Relaxed structures from a DFT study of an N vacancy near the interface of Si3N4 on the polar faces of Al0.25Ga0.75N

They can include metastable forms and reference structures, such as a clean host or a free molecule. Learned potentials proposed many of the starting structures, and made any amorphous part.

A reaction's end (Al20Ga55H22N145Si50, charge +2), relaxed in r2SCAN:
292
Lattice="11.4786 0 0 -0.4415 11.4701 0 -0.3003 -0.2072 23.7841" pbc="T T T"
H 7.466 10.254 0.006
N 10.267 1.148 0.233
Al 0.63 1.63 0.513
N 0.052 6.643 0.531
N 9.183 4.429 0.637
N 0.707 3.541 0.783
N 6.089 5.028 0.769
N 2.156 8.891 0.847
N 10.617 9.669 0.817
N 4.328 11.08 0.784
N 7.028 1.99 0.858
N 3.826 2.705 0.861
N 8.32 7.37 0.917
N 5.272 8.042 0.914
N 3.11 5.793 0.958
N 7.544 10.429 0.999
N 1.696 0.377 1.087
Ga 8.807 2.492 1.054
Ga 10.154 7.855 1.329
Al 9.335 10.981 1.278
Ga 6.584 0.251 1.37
Ga 5.708 3.204 1.392
Ga 2.549 4.096 1.441
Ga 10.955 4.907 1.382
Ga 7.841 5.569 1.431
Ga 1.805 7.046 1.37
Ga 3.431 0.883 1.5
Al 4.773 6.271 1.456
Ga 7.018 8.64 1.541
Ga 3.931 9.321 1.495
Al 0.869 10.139 1.471
H 10.271 2.909 2.67
N 9.363 2.565 3.001
N 9.317 10.955 3.211
N 6.543 0.169 3.341
N 11.024 4.847 3.307
N 10.127 7.819 3.288
N 3.494 0.945 3.428
N 5.657 3.318 3.357
N 2.564 4.033 3.392
N 7.845 5.521 3.357
N 4.846 6.318 3.374
N 1.765 7.112 3.369
N 6.985 8.622 3.449
N 3.922 9.302 3.42
N 0.891 10.06 3.36
Al 3.059 5.826 3.931
Ga 10.579 9.613 3.947
Ga 1.659 0.451 3.961
Ga 10.405 1.161 3.98
Ga 6.708 1.906 4.037
Ga 3.867 2.753 4.019
Ga 0.835 3.51 4.039
Ga 9.249 4.337 3.966
Al 6.107 5.057 3.991
Ga 0.01 6.614 4.006
Ga 8.355 7.337 3.982
Al 5.25 8.071 4.021
Al 2.17 8.84 4.023
Ga 7.52 10.441 3.974
Ga 4.337 11.091 4.06
N 3.015 5.827 5.849
N 1.719 0.445 5.929
N 10.137 1.212 5.899
N 6.998 1.941 5.906
N 3.912 2.743 5.944
N 9.268 4.282 5.887
N 6.124 5.03 5.862
N -0.012 6.545 5.946
N 8.355 7.344 5.909
N 5.214 8.12 5.894
N 2.188 8.836 5.912
N 10.557 9.635 5.887
N 7.453 10.45 5.915
N 0.795 3.531 5.959
N 4.395 11.115 5.994
Ga 8.798 2.482 6.51
Al 10.996 4.798 6.548
Ga 7.886 5.549 6.514
Ga 4.789 6.315 6.533
Al 1.74 7.081 6.514
Ga 6.999 8.631 6.515
Al 3.914 9.347 6.549
Al 6.571 0.174 6.568
Ga 3.477 0.95 6.597
Ga 0.417 1.72 6.618
Ga 5.673 3.272 6.576
Ga 2.595 4.05 6.566
Ga 10.13 7.86 6.551
Ga 0.852 10.124 6.579
Ga 9.238 10.898 6.565
N 6.55 0.204 8.448
N 8.766 2.488 8.44
N 10.999 4.779 8.427
N 7.837 5.541 8.435
N 1.737 7.082 8.392
N 6.958 8.617 8.449
N 3.935 9.319 8.425
N 3.437 0.992 8.543
N 5.642 3.273 8.506
N 2.623 3.996 8.506
N 4.838 6.305 8.48
N 10.117 7.901 8.48
N 0.858 10.18 8.538
N 9.225 10.905 8.502
N 0.43 1.691 8.561
Ga 9.207 4.299 9.044
Ga -0.03 6.594 9.047
Ga 8.326 7.351 9.03
Al 5.234 8.081 9.046
Ga 10.094 1.224 9.133
Ga 6.994 1.986 9.113
Al 3.907 2.745 9.135
Al 6.117 5.027 9.071
Ga 3.032 5.808 9.115
Ga 2.165 8.844 9.134
Ga 7.442 10.395 9.107
Ga 4.319 11.121 9.093
Al 1.731 0.44 9.199
Ga 0.849 3.511 9.166
Ga 10.57 9.683 9.214
N 8.343 7.375 10.93
N 5.212 8.078 10.924
N 3.906 2.757 11.023
N 9.194 4.303 10.956
N 6.13 4.993 10.954
N -0.017 6.633 10.961
N 4.263 11.041 11.021
N 1.69 0.447 11.113
N 10.067 1.289 11.066
N 7.04 1.973 11.072
N 0.818 3.489 11.15
N 2.967 5.833 11.051
N 2.181 8.795 11.089
N 7.432 10.404 11.057
N 10.559 9.749 11.219
Ga 10.964 4.86 11.545
Ga 6.465 0.16 11.606
Al 8.785 2.573 11.594
Ga 7.861 5.614 11.593
Ga 4.785 6.264 11.571
Ga 10.097 7.895 11.614
Ga 6.981 8.589 11.575
Al 3.928 9.257 11.622
Ga 3.477 0.96 11.737
Al 0.352 1.698 11.673
Ga 5.673 3.224 11.654
Al 1.669 7.062 11.691
Ga 2.604 4.051 11.803
Ga 9.129 11.019 11.78
Ga 0.945 10.107 11.881
H 0.213 1.5 13.248
H 3.716 1.125 13.312
N 6.079 0.008 13.432
N 8.924 2.947 13.393
N 10.779 5.198 13.463
N 8.061 5.77 13.503
N 5.001 6.104 13.463
N 9.979 7.818 13.502
N 6.965 8.282 13.457
N 1.382 7.148 13.557
N 4.048 8.687 13.562
N 5.566 3.143 13.741
N 2.941 4.277 13.671
N 9.005 -0.003 13.807
N 1.575 9.831 13.809
H -0.03 4.534 13.885
Si 9.131 4.565 13.945
H 6.537 3.396 13.965
Si 8.38 7.415 14.009
Si 5.475 7.614 14.049
H 4.251 9.622 13.957
Si -0.228 6.84 14.12
Si 4.543 4.656 14.226
H 0.429 2.657 14.298
Si 2.372 8.34 14.318
H 9.307 10.975 14.36
Si 5.591 1.345 14.455
Si 6.942 11.183 14.493
Si 8.818 1.723 14.57
N 0.535 3.39 15.013
Si 2.155 3.902 15.129
Si 0.89 10.611 15.093
N 7.244 1.384 15.158
N 1.518 0.813 15.367
N 10.66 10.653 15.5
N 9.18 4.32 15.613
N 3.352 2.747 15.726
N 8.441 7.857 15.713
N 4.637 0.473 15.778
N 10.077 1.839 15.765
N 5.665 7.652 15.76
N 6.567 10.177 15.796
N -0.405 6.79 15.871
Si 10.597 3.459 16.031
N 4.692 4.843 15.96
N 2.786 8.049 16.011
Si -0.113 0.813 16.103
Si 3.004 1.185 16.15
H 9.02 5.117 16.214
N 1.929 5.257 16.256
Si 7.01 8.585 16.292
Si 9.781 7.584 16.739
N 1.264 10.034 16.738
Si 4.349 7.934 16.751
Si 5.239 10.867 16.773
H 6.395 2.073 16.939
Si 4.517 3.355 16.852
Si 0.477 5.757 17.004
Si 3.421 5.401 17.059
Si -0.39 10.2 17.119
Si 2.486 9.177 17.44
N 4.221 9.581 17.393
N 11.052 4.214 17.475
N 5.676 2.381 17.602
H 6.763 6.062 17.712
N -0.169 0.32 17.828
N 2.563 1.359 17.803
N 10.28 8.919 17.771
N 9.363 6.442 17.941
N 6.812 0.126 18.031
N 4.029 6.709 17.959
N 7.046 8.759 18.007
N 3.469 4.014 18.075
H 1.98 0.629 18.185
H 8.725 2.165 18.366
N 0.572 6.754 18.446
Si 7.891 6.017 18.654
Si 7.328 10.356 18.715
Si 2.642 2.74 18.802
N 9.576 2.217 18.923
Si 10.012 3.902 18.891
Si 5.889 1.279 19.009
Si 10.296 0.691 19.191
N 8.311 4.449 19.205
Si 10.529 6.525 19.219
N 2.075 8.869 19.183
N 8.934 10.673 19.309
Si 10.072 9.31 19.46
Si 6.453 8.133 19.566
Si 4.232 6.292 19.674
N 4.935 -0.044 19.823
Si 1.572 7.294 19.78
N 1.281 3.043 19.872
N 10.886 4.987 19.929
N 3.751 2.318 20.022
N 5.38 4.914 20.046
N 2.523 5.879 20.125
N 7.46 6.886 20.117
N 4.847 7.931 20.135
N 9.866 7.794 20.159
N 6.583 9.765 20.157
N 6.359 2.483 20.256
Si 7.059 4.068 20.286
N 2.085 0.333 20.378
Si 1.095 4.693 20.43
N -0.076 9.905 20.431
Si 1.666 10.074 20.423
Si 4.853 3.376 20.621
Si 4.731 9.74 20.645
Si 3.719 0.748 20.655
N 10.904 0.955 20.905
Si 1.038 1.592 20.881
H -0.448 10.717 20.933
Si 8.66 7.432 21.313
N 0.676 7.413 21.41
H 0.126 8.271 21.355
N 3.085 9.89 21.53
Si 7.194 10.131 21.743
H 7.436 0.964 21.817
N 8.255 0.351 21.878
N 7.297 4.36 22.032
Si 9.707 1.284 22.203
N 0.77 4.88 22.153
N 9.522 6.087 22.216
N 8.18 8.815 22.173
N 10.026 3.089 22.291
N 4.467 3.648 22.291
N 5.482 10.151 22.255
N 3.998 0.934 22.351
H 5.39 6.166 22.418
N 1.434 2.175 22.503
Si -0.181 6.292 22.481
Si 8.913 4.471 22.645
Si 0.253 3.446 22.82
Si 5.725 4.78 22.792
Si 4.008 10.814 22.806
Si 3.433 2.408 22.932
H 1.911 8.677 23.608
H 10.294 9.434 23.576
H 7.962 7.313 23.689
H 5.001 7.895 23.677

A reaction's end (Al20Ga55H22N145Si50, charge +2), relaxed in HSE06:
292
Lattice="11.4786 0 0 -0.4415 11.4701 0 -0.3003 -0.2072 23.7841" pbc="T T T"
H 7.52 10.236 0.002
N 10.268 1.169 0.29
N 0.049 6.635 0.529
Al 0.614 1.651 0.576
N 9.179 4.421 0.66
N 7.027 1.988 0.798
N 0.726 3.55 0.786
N 6.095 5.029 0.761
N 10.625 9.678 0.827
N 4.33 11.074 0.771
N 3.832 2.705 0.851
N 8.33 7.375 0.914
N 5.278 8.043 0.915
N 2.156 8.9 0.852
N 3.116 5.798 0.972
N 7.558 10.423 0.994
N 1.67 0.422 1.233
Ga 8.784 2.52 1.188
Ga 10.16 7.856 1.329
Al 9.339 10.992 1.282
Ga 6.601 0.257 1.362
Ga 5.721 3.2 1.392
Ga 2.567 4.094 1.438
Ga 10.946 4.883 1.385
Ga 7.839 5.58 1.435
Ga 1.801 7.044 1.363
Ga 3.456 0.891 1.485
Al 4.782 6.269 1.455
Ga 7.024 8.639 1.537
Ga 3.94 9.32 1.498
Al 0.872 10.144 1.48
N 8.86 2.517 3.214
N 9.332 10.979 3.212
N 6.593 0.195 3.329
N 5.691 3.314 3.349
N 10.983 4.843 3.303
N 10.128 7.845 3.29
N 3.58 0.941 3.414
N 2.578 4.013 3.389
N 7.851 5.543 3.358
N 4.852 6.319 3.372
N 1.758 7.083 3.365
N 6.991 8.619 3.444
N 3.937 9.309 3.424
N 0.911 10.011 3.369
H 0.283 1.917 3.597
Ga 7.028 2.004 3.911
Al 3.073 5.814 3.918
Ga 1.922 0.243 3.997
Ga 10.047 1.239 3.995
Ga 3.945 2.757 4.014
Ga 0.833 3.641 4.038
Ga 9.218 4.294 3.957
Al 6.117 5.051 3.979
Ga -0.012 6.62 4.004
Ga 8.357 7.336 3.984
Al 5.259 8.066 4.019
Al 2.203 8.788 4.025
Ga 10.577 9.632 3.961
Ga 7.504 10.43 3.963
Ga 4.45 11.108 4.051
N 3.022 5.827 5.84
N 1.726 0.449 5.885
N 10.131 1.226 5.899
N 7.022 1.95 5.88
N 3.922 2.746 5.936
N 0.798 3.542 5.94
N 9.275 4.294 5.896
N 6.132 5.034 5.856
N -0.008 6.551 5.942
N 8.362 7.354 5.911
N 5.224 8.12 5.89
N 2.198 8.836 5.91
N 10.563 9.644 5.892
N 7.463 10.453 5.907
N 4.409 11.119 5.987
Al 6.588 0.208 6.544
Ga 8.779 2.504 6.533
Ga 5.703 3.254 6.544
Ga 7.892 5.556 6.509
Ga 4.8 6.312 6.524
Al 1.748 7.076 6.51
Ga 7.004 8.639 6.514
Al 3.931 9.351 6.541
Ga 3.506 0.962 6.589
Ga 0.415 1.732 6.579
Ga 2.609 4.049 6.556
Al 10.993 4.805 6.551
Ga 10.132 7.862 6.553
Ga 0.855 10.114 6.581
Ga 9.238 10.902 6.569
N 6.56 0.211 8.436
N 11.007 4.783 8.428
N 7.844 5.547 8.434
N 1.743 7.084 8.388
N 6.965 8.623 8.448
N 3.943 9.321 8.419
N 3.443 0.992 8.527
N 0.439 1.691 8.524
N 8.776 2.495 8.457
N 5.651 3.274 8.49
N 2.629 3.999 8.494
N 4.843 6.307 8.473
N 10.123 7.905 8.481
N 0.866 10.183 8.527
N 9.231 10.91 8.501
Ga 9.213 4.306 9.046
Ga -0.022 6.597 9.045
Ga 8.329 7.354 9.03
Al 5.242 8.081 9.04
Ga 10.105 1.229 9.126
Ga 6.998 1.991 9.11
Al 3.919 2.751 9.121
Al 6.122 5.025 9.062
Ga 3.04 5.809 9.11
Ga 2.176 8.845 9.126
Ga 7.444 10.402 9.104
Ga 4.334 11.122 9.08
Al 1.738 0.445 9.185
Ga 0.859 3.51 9.152
Ga 10.575 9.686 9.213
N 6.135 4.992 10.948
N 8.348 7.376 10.93
N 5.218 8.076 10.92
N 3.913 2.758 11.011
N 9.202 4.307 10.958
N 2.972 5.834 11.045
N -0.013 6.634 10.959
N 4.273 11.04 11.01
N 1.695 0.446 11.094
N 10.077 1.29 11.059
N 7.045 1.974 11.069
N 0.826 3.489 11.133
N 2.185 8.798 11.081
N 7.437 10.406 11.056
N 10.564 9.75 11.216
Ga 10.973 4.858 11.541
Ga 6.471 0.162 11.606
Al 8.793 2.574 11.588
Ga 5.677 3.224 11.647
Ga 7.865 5.614 11.59
Ga 4.791 6.262 11.568
Ga 10.102 7.894 11.614
Ga 6.986 8.589 11.575
Al 3.933 9.256 11.612
Ga 3.484 0.959 11.718
Al 0.362 1.701 11.661
Al 1.674 7.064 11.688
Ga 2.611 4.05 11.794
Ga 9.134 11.023 11.774
Ga 0.95 10.11 11.875
H 0.238 1.498 13.236
H 3.704 1.119 13.298
N 6.085 0.021 13.433
N 8.934 2.944 13.388
N 10.789 5.194 13.46
N 8.07 5.764 13.498
N 5.006 6.093 13.462
N 9.979 7.81 13.501
N 6.966 8.271 13.456
N 1.38 7.154 13.553
N 4.048 8.68 13.556
N 5.564 3.137 13.743
N 2.94 4.276 13.668
N 9.009 0.003 13.809
N 1.573 9.833 13.808
H -0.026 4.531 13.889
Si 9.143 4.562 13.936
H 4.256 9.612 13.948
H 6.532 3.392 13.966
Si 8.382 7.405 14.008
Si 5.476 7.606 14.044
Si -0.227 6.836 14.117
Si 4.54 4.648 14.227
H 0.44 2.651 14.311
Si 2.372 8.344 14.314
H 9.308 10.984 14.364
Si 5.6 1.352 14.461
Si 6.945 11.193 14.495
Si 8.827 1.727 14.57
N 0.543 3.388 15.017
Si 2.16 3.907 15.132
Si 0.893 10.609 15.097
N 7.251 1.388 15.16
N 1.521 0.81 15.376
N 10.665 10.655 15.505
N 9.19 4.314 15.602
N 3.353 2.75 15.722
N 8.441 7.852 15.712
N 4.643 0.482 15.776
N 10.088 1.839 15.765
N 5.666 7.652 15.755
N 6.57 10.181 15.794
N -0.408 6.785 15.868
Si 10.603 3.459 16.028
N 4.682 4.84 15.961
N 2.789 8.051 16.007
Si -0.106 0.811 16.111
Si 3.009 1.188 16.151
H 9.023 5.106 16.206
N 1.925 5.256 16.26
Si 7.011 8.587 16.284
Si 9.781 7.58 16.739
Si 4.353 7.935 16.747
N 1.264 10.029 16.738
Si 5.244 10.87 16.771
H 6.384 2.06 16.938
Si 4.511 3.353 16.855
Si 0.468 5.754 17.004
Si 3.416 5.4 17.061
Si -0.388 10.198 17.123
Si 2.489 9.172 17.433
N 4.221 9.582 17.382
N 11.048 4.217 17.474
N 5.665 2.371 17.598
H 6.767 6.066 17.713
N -0.168 0.314 17.835
N 2.561 1.365 17.8
N 10.278 8.916 17.77
N 9.368 6.436 17.941
N 6.806 0.127 18.032
N 4.027 6.711 17.955
N 7.047 8.763 18.001
N 3.47 4.014 18.079
H 1.974 0.637 18.178
H 8.725 2.164 18.412
N 0.571 6.753 18.442
Si 7.897 6.014 18.654
Si 7.327 10.359 18.711
Si 2.647 2.737 18.807
N 9.595 2.22 18.934
Si 10.018 3.905 18.892
Si 5.881 1.283 19.011
Si 10.306 0.689 19.206
N 8.318 4.449 19.207
Si 10.532 6.524 19.221
N 2.08 8.863 19.176
N 8.935 10.674 19.315
Si 10.072 9.308 19.457
Si 6.458 8.132 19.558
Si 4.235 6.293 19.668
N 4.939 -0.049 19.82
Si 1.572 7.289 19.772
N 1.29 3.042 19.882
N 10.895 4.987 19.93
N 3.761 2.307 20.018
N 5.382 4.918 20.053
N 2.525 5.879 20.119
N 7.462 6.881 20.111
N 4.853 7.934 20.124
N 6.358 2.494 20.242
N 9.865 7.792 20.16
N 6.589 9.762 20.152
Si 7.061 4.073 20.288
N 2.085 0.33 20.374
Si 1.101 4.696 20.431
N -0.07 9.902 20.421
Si 1.672 10.07 20.41
Si 4.857 3.374 20.617
Si 4.74 9.743 20.635
Si 3.721 0.735 20.655
N 10.912 0.949 20.93
Si 1.047 1.592 20.89
H -0.438 10.713 20.924
Si 8.658 7.419 21.309
H 0.114 8.254 21.331
N 0.668 7.4 21.395
N 3.094 9.898 21.515
Si 7.204 10.12 21.737
N 8.279 0.329 21.922
N 7.303 4.355 22.032
H 7.454 0.916 22.061
Si 9.721 1.283 22.241
N 0.775 4.875 22.153
N 9.52 6.072 22.218
N 8.173 8.795 22.172
N 5.49 10.151 22.243
N 3.994 0.928 22.349
N 10.041 3.081 22.318
N 4.467 3.643 22.285
H 5.387 6.157 22.41
N 1.457 2.174 22.51
Si -0.187 6.279 22.473
Si 8.914 4.453 22.662
Si 0.268 3.44 22.825
Si 5.727 4.772 22.786
Si 4.019 10.813 22.794
Si 3.43 2.405 22.921
H 1.913 8.686 23.615
H 10.302 9.445 23.589
H 7.976 7.321 23.689
H 5.006 7.888 23.68

A reaction's end (Al20Ga55H22N145Si50, charge +2), relaxed in HSE06:
292
Lattice="11.4786 0 0 -0.4415 11.4701 0 -0.3003 -0.2072 23.7841" pbc="T T T"
H 7.28 10.311 0.01
N 10.188 1.198 0.469
N 0.035 6.636 0.532
N 9.168 4.418 0.671
N 6.983 1.988 0.795
N 3.818 2.719 0.825
N 0.729 3.52 0.846
N 6.083 5.036 0.754
N 2.12 8.915 0.823
N 10.562 9.692 0.803
N 4.291 11.082 0.768
N 1.628 0.447 0.932
N 8.298 7.381 0.906
N 5.237 8.047 0.902
N 3.093 5.811 0.963
N 7.462 10.422 0.996
Ga 8.726 2.521 1.224
Al 0.302 1.743 1.335
Ga 10.127 7.855 1.317
Al 9.233 10.968 1.299
Ga 6.545 0.279 1.41
Ga 5.693 3.213 1.385
Ga 2.574 4.104 1.442
Ga 10.933 4.9 1.381
Ga 7.824 5.585 1.43
Al 4.762 6.273 1.444
Ga 1.779 7.052 1.363
Al 0.816 10.128 1.425
Ga 3.452 0.926 1.461
Ga 6.981 8.633 1.536
Ga 3.907 9.327 1.488
N 8.824 2.521 3.232
N 9.248 10.956 3.215
N 5.661 3.322 3.345
N 10.964 4.848 3.297
N 10.105 7.852 3.278
N 0.865 10.11 3.301
N 6.523 0.214 3.357
N 3.466 0.96 3.374
N 2.564 4.043 3.389
N 7.827 5.552 3.353
N 4.825 6.333 3.363
N 1.728 7.125 3.357
N 6.951 8.624 3.442
N 3.896 9.328 3.409
Ga 10.122 1.252 3.92
Ga 7.004 2.016 3.928
Al 3.046 5.845 3.916
Ga 10.534 9.648 3.936
Ga 1.749 0.385 4.018
Ga 3.913 2.771 4.003
Ga 0.812 3.613 4.003
Ga 9.195 4.298 3.954
Al 6.09 5.063 3.973
Ga -0.036 6.628 3.997
Ga 8.327 7.347 3.977
Al 5.221 8.08 4.014
Al 2.153 8.849 4
Ga 7.449 10.441 3.971
Ga 4.363 11.133 4.044
N 2.998 5.843 5.834
N 1.697 0.464 5.914
N 10.122 1.235 5.856
N 6.997 1.961 5.887
N 3.899 2.751 5.925
N 0.775 3.541 5.913
N 9.254 4.305 5.89
N 6.108 5.046 5.85
N -0.03 6.561 5.933
N 8.338 7.365 5.904
N 5.193 8.135 5.885
N 2.162 8.86 5.888
N 10.544 9.654 5.87
N 7.431 10.463 5.909
N 4.37 11.136 5.976
Al 6.557 0.218 6.538
Ga 8.768 2.505 6.51
Ga 5.68 3.265 6.54
Ga 2.585 4.059 6.54
Al 10.974 4.812 6.535
Ga 7.872 5.564 6.503
Ga 4.777 6.324 6.52
Al 1.724 7.094 6.498
Ga 10.11 7.874 6.542
Ga 6.978 8.648 6.511
Al 3.899 9.366 6.532
Ga 9.217 10.919 6.543
Ga 3.476 0.974 6.594
Ga 0.382 1.744 6.587
Ga 0.828 10.128 6.581
N 6.54 0.217 8.431
N 8.765 2.499 8.441
N 10.996 4.79 8.415
N 7.831 5.553 8.428
N 1.729 7.096 8.377
N 6.949 8.628 8.444
N 3.924 9.33 8.411
N 3.427 1.001 8.53
N 0.42 1.702 8.528
N 5.635 3.284 8.485
N 2.613 4.007 8.481
N 4.828 6.315 8.469
N 10.108 7.913 8.471
N 0.848 10.191 8.526
N 9.217 10.918 8.482
Ga 9.201 4.309 9.035
Ga -0.036 6.605 9.035
Ga 8.315 7.359 9.025
Al 5.226 8.09 9.036
Ga 10.088 1.235 9.122
Ga 6.985 1.999 9.098
Al 3.904 2.761 9.118
Ga 0.846 3.52 9.149
Al 6.109 5.034 9.058
Ga 3.025 5.818 9.101
Ga 2.16 8.854 9.125
Ga 7.431 10.41 9.092
Ga 4.318 11.13 9.08
Al 1.721 0.453 9.184
Ga 10.557 9.694 9.207
N 6.129 4.998 10.945
N 8.344 7.379 10.925
N 5.212 8.083 10.918
N 3.905 2.764 11.008
N 9.197 4.31 10.95
N 2.966 5.839 11.039
N -0.017 6.639 10.95
N 7.433 10.41 11.047
N 4.267 11.045 11.009
N 1.687 0.45 11.094
N 10.069 1.293 11.054
N 7.04 1.98 11.059
N 0.821 3.495 11.13
N 2.179 8.804 11.08
N 10.556 9.754 11.211
Ga 10.967 4.864 11.536
Ga 6.468 0.167 11.6
Al 8.787 2.578 11.584
Ga 5.672 3.228 11.64
Ga 7.861 5.617 11.588
Ga 4.785 6.268 11.565
Ga 10.098 7.897 11.611
Ga 6.983 8.593 11.571
Al 3.929 9.261 11.613
Ga 3.477 0.965 11.716
Al 0.354 1.706 11.658
Al 1.669 7.068 11.683
Ga 2.606 4.056 11.793
Ga 9.129 11.026 11.77
Ga 0.944 10.114 11.876
H 0.234 1.501 13.233
H 3.7 1.118 13.295
N 6.097 0.023 13.429
N 8.942 2.943 13.386
N 10.795 5.194 13.458
N 8.076 5.763 13.497
N 5.01 6.097 13.459
N 9.987 7.809 13.499
N 6.975 8.272 13.455
N 1.387 7.152 13.551
N 4.054 8.682 13.558
N 5.573 3.135 13.737
N 2.95 4.275 13.666
N 9.021 0 13.807
N 1.574 9.829 13.813
H -0.019 4.53 13.882
Si 9.15 4.562 13.935
H 6.543 3.391 13.954
Si 8.391 7.405 14.009
Si 5.485 7.608 14.045
H 4.26 9.614 13.951
Si -0.219 6.835 14.118
Si 4.55 4.648 14.222
H 0.449 2.649 14.312
Si 2.38 8.342 14.316
H 9.319 10.98 14.361
Si 5.615 1.352 14.461
Si 6.957 11.19 14.492
Si 8.841 1.724 14.571
N 0.554 3.388 15.017
Si 2.174 3.903 15.131
Si 0.901 10.605 15.108
N 7.265 1.385 15.159
N 1.531 0.806 15.383
N 10.675 10.653 15.524
N 9.202 4.314 15.601
N 3.37 2.745 15.717
N 8.457 7.849 15.715
N 4.661 0.476 15.774
N 10.1 1.837 15.77
N 5.683 7.651 15.757
N 6.585 10.177 15.791
N -0.391 6.784 15.87
Si 10.615 3.458 16.029
N 4.7 4.837 15.956
N 2.804 8.046 16.009
Si -0.094 0.809 16.126
Si 3.027 1.183 16.147
H 9.034 5.103 16.208
N 1.943 5.25 16.262
Si 7.029 8.586 16.288
Si 9.8 7.578 16.745
Si 4.369 7.931 16.748
N 1.279 10.023 16.748
Si 4.534 3.347 16.848
Si 5.263 10.865 16.773
H 6.407 2.051 16.928
Si 0.486 5.748 17.006
Si 3.436 5.395 17.059
Si -0.372 10.195 17.14
Si 2.506 9.163 17.438
N 4.238 9.577 17.384
N 11.062 4.213 17.475
N 5.687 2.36 17.589
H 6.796 6.056 17.707
N 2.592 1.356 17.798
N 10.294 8.913 17.786
N -0.149 0.311 17.854
N 9.394 6.431 17.946
N 6.84 0.118 18.035
N 4.045 6.706 17.958
N 7.074 8.764 18.007
N 3.498 4.009 18.074
H 2.01 0.627 18.181
N 0.596 6.743 18.445
H 8.75 2.147 18.485
Si 7.923 5.998 18.652
Si 7.361 10.356 18.724
Si 2.667 2.735 18.795
Si 10.053 3.894 18.905
Si 5.913 1.277 19.006
N 9.635 2.21 18.981
Si 10.348 0.68 19.246
N 8.348 4.435 19.205
Si 10.559 6.513 19.225
N 2.106 8.845 19.184
N 8.968 10.669 19.354
Si 10.103 9.296 19.479
Si 6.491 8.124 19.563
Si 4.262 6.284 19.671
N 4.976 -0.056 19.823
N 1.29 3.035 19.834
Si 1.597 7.266 19.78
N 10.921 4.981 19.944
N 3.775 2.309 20.017
N 5.415 4.914 20.044
N 2.552 5.861 20.134
N 7.49 6.866 20.108
N 4.885 7.93 20.127
N 6.379 2.488 20.23
N 9.895 7.776 20.173
N 6.63 9.754 20.169
Si 7.091 4.059 20.286
N 2.125 0.315 20.368
N -0.034 9.887 20.441
Si 1.709 10.057 20.412
Si 1.12 4.668 20.46
Si 3.758 0.736 20.65
Si 4.881 3.373 20.607
Si 4.779 9.738 20.643
Si 1.113 1.603 20.882
H -0.394 10.705 20.94
N 10.975 0.938 20.985
Si 8.685 7.384 21.312
H 0.137 8.217 21.349
N 0.693 7.364 21.408
N 3.132 9.888 21.523
Si 7.258 10.09 21.757
N 8.359 0.286 22.013
N 7.333 4.328 22.033
N 0.77 4.819 22.191
N 9.537 6.035 22.218
N 8.205 8.753 22.186
H 7.547 0.841 22.298
N 4.033 0.932 22.344
Si 9.789 1.269 22.31
N 4.497 3.649 22.272
N 5.53 10.149 22.261
N 1.623 2.246 22.426
N 10.086 3.036 22.382
H 5.447 6.156 22.394
Si -0.175 6.237 22.476
Si 8.939 4.42 22.675
Si 5.752 4.764 22.775
Si 4.051 10.823 22.787
Si 3.42 2.421 22.877
Si 0.338 3.345 22.881
H 1.894 8.673 23.587
H 10.187 9.444 23.565
H 1.368 0.346 23.697
H 7.944 7.345 23.68
H 4.971 7.891 23.666
